amorphous multicomponent oxide with In, Ga and Zn cations in a mole ratio of 2:3:1, O atom (bonded to 3 Ga at 1.83 to 1.89 Å), pristine, quenched model 8
functional: r2SCAN
remark: such values missed their lab check; a learned potential made the glass
¹⁷O NMR quadrupolar coupling parameter C_Q: 5.81 MHz
quadrupolar asymmetry: 0.29

amorphous In-Ga oxide (In:Ga = 1:2), O atom (bonded to 1 In and 2 Ga at 1.85 to 2.05 Å), defect-free, quenched sample 4
functional: HSE06 on r2SCAN geometries
remark: such values missed their lab check; a learned potential made the glass
¹⁷O NMR quadrupolar coupling parameter C_Q: 5.44 MHz

amorphous multicomponent oxide with In, Ga and Zn cations in a mole ratio of 1:4:1, O atom (bonded to 1 In, 1 Ga and 1 Zn; 3.39 Å from the defect) at an O vacancy holding one H (charge +1; as H on metal; the missing O was bonded to 3 Ga; nearest metals Ga at 1.8 Å, Ga at 2.0 Å, Ga at 2.5 Å, Ga at 3.4 Å and In at 3.6 Å)
functional: r2SCAN
remark: such values missed their lab check; a learned potential made the glass
¹⁷O NMR quadrupolar coupling parameter C_Q: 5.34 MHz
quadrupolar asymmetry: 0.43

amorphous multicomponent oxide with In, Ga and Zn cations in a mole ratio of 1:2:1, O atom (bonded to 1 In and 2 Ga; 2.96 Å from the defect) at an O vacancy (charge +2; the missing O was bonded to 1 In, 1 Ga and 1 Zn; nearest metals Zn at 2.4 Å, Ga at 2.8 Å, In at 2.9 Å, Ga at 3.1 Å and Ga at 3.2 Å)
functional: HSE06 on r2SCAN geometries
remark: such values missed their lab check; a learned potential made the glass
¹⁷O NMR quadrupolar coupling parameter C_Q: 6.31 MHz

amorphous In-Ga-O with In:Ga = 1:5, O atom (bonded to 1 In and 2 Ga; 3.34 Å from the defect) at an O vacancy (charge 0; the missing O was bonded to 3 Ga; nearest metals Ga at 1.5 Å, Ga at 1.8 Å, Ga at 2.4 Å, Ga at 2.9 Å and In at 3.6 Å)
functional: HSE06 on r2SCAN geometries
remark: such values missed their lab check; a learned potential made the glass
¹⁷O NMR quadrupolar coupling parameter C_Q: 5.31 MHz

amorphous multicomponent oxide with In, Ga and Zn cations in a mole ratio of 3:1:2, O atom (bonded to 4 In; 3.40 Å from the defect) at an O vacancy with one H 2.3 Å away (charge -1; as H on metal; the missing O was bonded to 3 In and 1 Ga; the metals nearest to the vacant site are Ga at 1.8 Å, In at 2.1 Å, In at 2.3 Å, In at 2.7 Å and Zn at 3.0 Å)
functional: LAK on r2SCAN geometries
remark: such values missed their lab check; a learned potential made the glass; the structure isn't a minimum in HSE06; it may ionize in a larger cell; metals trap two of the electrons, and in HSE06 such forms are almost never as stable as charge +1
¹⁷O NMR quadrupolar coupling parameter C_Q: 3.13 MHz

amorphous In-Ga-Zn oxide (In:Ga:Zn = 3:2:1), O atom (bonded to 1 In, 1 Ga and 1 Zn at 1.79 to 2.06 Å), defect-free, quenched sample 7
functional: HSE06 on r2SCAN geometries
remark: such values missed their lab check; a learned potential made the glass
¹⁷O NMR quadrupolar coupling parameter C_Q: 5.25 MHz

amorphous multicomponent oxide with In, Ga and Zn cations in a mole ratio of 2:1:3, O atom (bonded to 4 Zn; 3.03 Å from the defect) at an O vacancy (charge 0; the missing O was bonded to 2 In and 2 Zn; nearest metals Zn at 1.4 Å, In at 1.8 Å, Zn at 1.9 Å, In at 2.5 Å and In at 3.5 Å)
functional: HSE06 on r2SCAN geometries
remark: such values missed their lab check; a learned potential made the glass; the sign means little, as η is near 1
¹⁷O NMR quadrupolar coupling parameter C_Q: -1.13 MHz

amorphous In-Ga-Zn oxide (In:Ga:Zn = 1:3:2), O atom (bonded to 2 Ga and 1 Zn; 2.92 Å from the defect) at interstitial H (charge +1; as a hydroxyl; nearest metals Ga at 2.4 Å, Zn at 2.6 Å, Ga at 2.7 Å, Ga at 2.9 Å and Zn at 3.0 Å)
functional: r2SCAN
remark: such values missed their lab check; a learned potential made the glass
¹⁷O NMR quadrupolar coupling parameter C_Q: 5.35 MHz
quadrupolar asymmetry: 0.54

amorphous form of Ga2O3, O atom (bonded to 3 Ga; 3.29 Å from the defect) at an O vacancy holding two H (charge +2; as one H on metal and a hydroxyl; the missing O was bonded to 3 Ga; nearest metals Ga at 1.7 Å, Ga at 2.1 Å, Ga at 2.9 Å, Ga at 3.3 Å and Ga at 3.4 Å)
functional: r2SCAN
remark: such values missed their lab check; a learned potential made the glass
¹⁷O NMR quadrupolar coupling parameter C_Q: 3.07 MHz
quadrupolar asymmetry: 0.16

amorphous Ga-Zn-O with Ga:Zn = 1:2, O atom (bonded to 2 Ga and 1 Zn; to 2 Ga and 2 Zn without the defect; 3.12 Å from the defect) at interstitial H (charge -1; as H on metal; nearest metals Ga at 1.5 Å, Ga at 2.6 Å, Zn at 2.9 Å, Zn at 3.0 Å and Ga at 3.1 Å)
functional: HSE06 on r2SCAN geometries
remark: such values missed their lab check; a learned potential made the glass; usually not the lowest form at this charge; includes a lasting rearrangement of the glass
¹⁷O NMR quadrupolar coupling parameter C_Q: 6.77 MHz

amorphous In-Zn-O with In:Zn = 1:3, O atom (bonded to 1 In and 3 Zn; 3.09 Å from the defect) at an O vacancy with one H 4.1 Å away (charge -1; as H on metal; the missing O was bonded to 1 In and 3 Zn; the metals nearest to the vacant site are In at 1.4 Å, Zn at 1.8 Å, Zn at 2.1 Å, Zn at 2.7 Å and Zn at 3.3 Å)
functional: r2SCAN
remark: such values missed their lab check; a learned potential made the glass; it may ionize in a larger cell; metals trap two of the electrons, and in HSE06 such forms are almost never as stable as charge +1
¹⁷O NMR quadrupolar coupling parameter C_Q: -2.64 MHz
quadrupolar asymmetry: 0.28

amorphous In-Zn oxide (In:Zn = 2:1), O atom (bonded to 4 In; 3.90 Å from the defect) at an O vacancy holding one H (charge +1; as H on metal; the missing O was bonded to 3 In; nearest metals In at 2.1 Å, In at 2.2 Å, In at 2.5 Å, Zn at 3.1 Å and Zn at 3.1 Å)
functional: HSE06 on r2SCAN geometries
remark: such values missed their lab check; a learned potential made the glass; the sign means little, as η is near 1
¹⁷O NMR quadrupolar coupling parameter C_Q: 2.14 MHz

amorphous multicomponent oxide with In, Ga and Zn cations in a mole ratio of 1:3:6, O atom (bonded to 5 Zn; to 4 Zn without the defect; 3.09 Å from the defect) at an O vacancy with one H 2.5 Å away (charge -1; as H on metal; the missing O was bonded to 1 Ga and 2 Zn; the metals nearest to the vacant site are Zn at 1.3 Å, Ga at 1.7 Å, Ga at 2.8 Å, Zn at 2.9 Å and Zn at 3.4 Å)
functional: r2SCAN
remark: such values missed their lab check; a learned potential made the glass; metals trap two of the electrons, and in HSE06 such forms are almost never as stable as charge +1
¹⁷O NMR quadrupolar coupling parameter C_Q: -1.15 MHz
quadrupolar asymmetry: 0.55

amorphous In-Ga-O with In:Ga = 3:1, O atom (bonded to 3 In and 1 Ga; 3.51 Å from the defect) at an O vacancy holding one H (charge +1; as H on metal; the missing O was bonded to 3 In; nearest metals In at 2.2 Å, In at 2.5 Å, In at 2.6 Å, In at 2.8 Å and Ga at 3.0 Å)
functional: LAK on r2SCAN geometries
remark: such values missed their lab check; a learned potential made the glass
¹⁷O NMR quadrupolar coupling parameter C_Q: 2.13 MHz

amorphous In-Ga oxide (In:Ga = 1:1), O atom (bonded to 3 In; 3.03 Å from the defect) at an O vacancy holding two H (charge 0; as two H on metals; the missing O was bonded to 2 In and 2 Ga; nearest metals Ga at 2.2 Å, Ga at 2.2 Å, In at 2.3 Å, In at 2.8 Å and In at 3.4 Å)
functional: r2SCAN
remark: such values missed their lab check; a learned potential made the glass
¹⁷O NMR quadrupolar coupling parameter C_Q: 4.84 MHz
quadrupolar asymmetry: 0.35

amorphous In-Zn-O with In:Zn = 1:2, O atom (bonded to 1 In and 3 Zn; 2.88 Å from the defect) at an O vacancy holding one H (charge +1; as H on metal; the missing O was bonded to 1 In and 3 Zn; nearest metals Zn at 1.9 Å, Zn at 1.9 Å, In at 2.4 Å, Zn at 2.8 Å and In at 3.0 Å)
functional: r2SCAN
remark: such values missed their lab check; a learned potential made the glass; includes a lasting rearrangement of the glass
¹⁷O NMR quadrupolar coupling parameter C_Q: -0.75 MHz
quadrupolar asymmetry: 0.81

amorphous In-Ga-O with In:Ga = 2:1, O atom (bonded to 2 In and 1 Ga; 3.67 Å from the defect) at an O vacancy (charge +2; the missing O was bonded to 2 In and 2 Ga; nearest metals In at 2.1 Å, Ga at 2.2 Å, In at 2.2 Å, Ga at 2.5 Å and Ga at 3.7 Å)
functional: r2SCAN
remark: such values missed their lab check; a learned potential made the glass
¹⁷O NMR quadrupolar coupling parameter C_Q: 5.03 MHz
quadrupolar asymmetry: 0.47

amorphous Ga-Zn-O with Ga:Zn = 5:1, O atom (bonded to 1 Ga and 2 Zn; 3.35 Å from the defect) at interstitial H (charge +1; as a hydroxyl; nearest metals Ga at 2.3 Å, Ga at 2.5 Å, Zn at 2.6 Å, Ga at 2.6 Å and Zn at 3.1 Å)
functional: r2SCAN
remark: such values missed their lab check; a learned potential made the glass
¹⁷O NMR quadrupolar coupling parameter C_Q: 3.35 MHz
quadrupolar asymmetry: 0.39

amorphous multicomponent oxide with In, Ga and Zn cations in a mole ratio of 10:1:1, O atom (bonded to 4 In at 2.09 to 2.21 Å), pristine, quenched model 6
functional: HSE06 on r2SCAN geometries
remark: such values missed their lab check; a learned potential made the glass
¹⁷O NMR quadrupolar coupling parameter C_Q: 2.18 MHz

amorphous In-Zn oxide (In:Zn = 5:1), O atom (of a hydroxyl; neighbours In at 2.14 Å (which has 4 O), In at 2.20 Å (5 O), In at 2.58 Å (6 O); H at 1.002 Å; 1.0 Å from the defect) at an O vacancy holding two H (charge +2; as one H on metal and a hydroxyl; the missing O was bonded to 3 In; nearest metals In at 1.9 Å, In at 2.2 Å, In at 2.7 Å, In at 3.1 Å and In at 3.3 Å)
functional: r2SCAN
remark: such values missed their lab check; a learned potential made the glass
¹⁷O NMR quadrupolar coupling parameter C_Q: -3.74 MHz
quadrupolar asymmetry: 0.54

amorphous multicomponent oxide with In, Ga and Zn cations in a mole ratio of 5:1:6, O atom (bonded to 1 In, 1 Ga and 2 Zn; 2.85 Å from the defect) at an O vacancy (charge 0; the missing O was bonded to 2 In and 2 Zn; nearest metals In at 1.6 Å, In at 1.9 Å, Zn at 2.3 Å, Zn at 2.7 Å and Zn at 2.9 Å)
functional: r2SCAN
remark: such values missed their lab check; a learned potential made the glass
¹⁷O NMR quadrupolar coupling parameter C_Q: -2.02 MHz
quadrupolar asymmetry: 0.74

amorphous In-Zn-O with In:Zn = 1:1, O atom (bonded to 1 In and 3 Zn at 1.90 to 2.14 Å), pristine, quenched model 6
functional: r2SCAN
remark: such values missed their lab check; a learned potential made the glass
¹⁷O NMR quadrupolar coupling parameter C_Q: -1.68 MHz
quadrupolar asymmetry: 0.41

amorphous Ga-Zn-O with Ga:Zn = 2:1, O atom (bonded to 2 Ga and 1 Zn at 1.82 to 1.88 Å), pristine, quenched model 7
functional: r2SCAN
remark: such values missed their lab check; a learned potential made the glass
¹⁷O NMR quadrupolar coupling parameter C_Q: 4.59 MHz
quadrupolar asymmetry: 0.45

amorphous Ga-Zn-O with Ga:Zn = 1:5, O atom (bonded to 4 Zn at 1.95 to 2.03 Å), pristine, quenched model 5
functional: HSE06 on r2SCAN geometries
remark: such values missed their lab check; a learned potential made the glass; the sign means little, as η is near 1
¹⁷O NMR quadrupolar coupling parameter C_Q: 1.76 MHz

amorphous Ga-Zn-O with Ga:Zn = 1:1, O atom (bonded to 1 Ga and 2 Zn; 3.21 Å from the defect) at an O vacancy holding one H (charge -1; as H on metal; the missing O was bonded to 1 Ga and 3 Zn; nearest metals Ga at 1.8 Å, Zn at 2.6 Å, Zn at 2.6 Å, Zn at 2.7 Å and Ga at 2.8 Å)
functional: r2SCAN
remark: such values missed their lab check; a learned potential made the glass; metals trap two of the electrons; includes a lasting rearrangement of the glass
¹⁷O NMR quadrupolar coupling parameter C_Q: 5.50 MHz
quadrupolar asymmetry: 0.47

a-InGaZnO4 obtained at a quenching rate of 270 K ps⁻¹, O atom (bonded to 1 Ga and 3 Zn; 3.04 Å from the defect) at two interstitial H from a split H2 (charge 0; as one H on metal and a hydroxyl; the metals nearest to either H are Zn at 1.7 Å, In at 2.1 Å, Zn at 2.5 Å, Zn at 2.5 Å and In at 2.7 Å)
functional: LAK on r2SCAN geometries
remark: such values missed their lab check; a learned potential made the glass
¹⁷O NMR quadrupolar coupling parameter C_Q: -2.01 MHz

amorphous In-Zn oxide (In:Zn = 1:5), O atom (bonded to 1 In and 3 Zn; 2.96 Å from the defect) (the lower in coupling of 2 such) at an O vacancy (charge +2; the missing O was bonded to 2 In and 2 Zn; nearest metals Zn at 2.3 Å, Zn at 2.4 Å, In at 2.4 Å, In at 2.7 Å and Zn at 2.9 Å)
functional: r2SCAN
remark: such values missed their lab check; a learned potential made the glass
¹⁷O NMR quadrupolar coupling parameter C_Q: -3.69 MHz
quadrupolar asymmetry: 0.43

amorphous multicomponent oxide with In, Ga and Zn cations in a mole ratio of 1:1:4, O atom (bonded to 4 Zn; 2.94 Å from the defect) at an O vacancy (charge 0; the missing O was bonded to 2 Ga and 2 Zn; nearest metals Ga at 1.5 Å, Ga at 1.6 Å, Zn at 2.5 Å, Zn at 2.8 Å and Zn at 3.3 Å)
functional: LAK on r2SCAN geometries
remark: such values missed their lab check; a learned potential made the glass; includes a lasting rearrangement of the glass; the sign means little, as η is near 1
¹⁷O NMR quadrupolar coupling parameter C_Q: -2.09 MHz